DFT results

## Ge (space group No. 136)
DFT (r2SCAN) results
density: 4.644 g/cm3
average nearest-neighbor distance: 2.457 Å
lattice constant a: 5.579 Å
lattice parameter c: 10.01 Å
min. NN distance for Ge: 2.457 Å
experiment: Ge (diamond, Fd-3m): density = 5.36 g/cm³ (293 K)

## Ag2Ge4Sb5As (space group Cm)
DFT (r2SCAN) results
density: 5.705 g/cm3
average nearest-neighbor distance: 2.581 Å
lattice constant a: 7.604 Å
b: 12.86 Å
lattice parameter c: 7.594 Å
angle between the a and c axes of the conventional cell: 111.1 degrees

## NaLi3Cl2I2 (space group No. 5)
DFT (r2SCAN) results
density: 2.719 g/cm3
average nearest-neighbor distance: 2.512 Å
lattice constant a: 13.27 Å
b: 5.929 Å
lattice parameter c: 6.280 Å
angle between the a and c axes of the conventional cell: 114.3 degrees

## ZrAuAl (space group No. 216), -1% equibiaxial strain in (001)
DFT (r2SCAN) results
density: 8.497 g/cm3
average nearest-neighbor distance: 2.715 Å
minimum first-shell distance around Au: 2.715 Å
first-shell Au bond distance (max.): 2.715 Å
ε_zz (z normal to the (001) plane): 1.009 %

## CaLaAg2As2 (space group P-3m1)
DFT (r2SCAN) results
density: 6.507 g/cm3
average nearest-neighbor distance: 2.802 Å
lattice constant a: 4.465 Å
lattice parameter c: 8.049 Å
mean Ag-site bond distance (CN = 3): 2.579 Å

## AuNbF6 (space group Fm-3m)
hybrid DFT (HSE06) results
density: 3.848 g/cm3
average nearest-neighbor distance: 1.977 Å
lattice constant a: 8.867 Å
mean Au-site bond distance (CN = 6): 2.537 Å

## PbCaF4 (space group P4/mmm)
DFT (r2SCAN) results
density: 5.827 g/cm3
average nearest-neighbor distance: 2.423 Å
lattice constant a: 3.993 Å
lattice parameter c: 5.777 Å
mean Pb-site bond distance (CN = 8): 2.530 Å

## Ti2Ge5C7 (space group No. 160)
hybrid DFT (HSE06) results
density: 5.266 g/cm3
average nearest-neighbor distance: 1.986 Å
lattice constant a: 3.255 Å
lattice parameter c: 55.98 Å
mean Ge-site bond distance (CN = 4): 1.986 Å

## Zn2HgO3 (space group No. 166)
DFT (r2SCAN) results
density: 8.733 g/cm3
average nearest-neighbor distance: 2.054 Å
lattice constant a: 3.132 Å
lattice parameter c: 25.47 Å
mean Zn-site bond distance (CN = 6): 2.132 Å

## CsKMgSe2 (space group No. 119)
hybrid DFT (HSE06) results
density: 3.294 g/cm3
average nearest-neighbor distance: 3.131 Å
lattice constant a: 4.852 Å
lattice parameter c: 15.17 Å
mean K-site bond distance (CN = 4): 2.893 Å

## LiTiPtIn (space group No. 216)
DFT (r2SCAN) results
density: 9.553 g/cm3
average nearest-neighbor distance: 2.741 Å
lattice constant a: 6.330 Å
mean In-site bond distance (CN = 8): 2.741 Å

## MgMn2Au2Sn (space group No. 44)
DFT (r2SCAN) results
remark: not the ground state
density: 9.396 g/cm3
average nearest-neighbor distance: 2.779 Å
lattice constant a: 5.451 Å
b: 5.686 Å
lattice parameter c: 7.377 Å
Mn–neighbour distance averaged over the 6 closest atoms: 2.746 Å